SG4 gives silver at the magnesium position (Ag_Mg) in Al7MgBa2 [P-4m2] (substituted fraction x = 1/4) an electronic density of states near the Fermi level (within about 0.4 eV) of 0.315 states/eV per atom.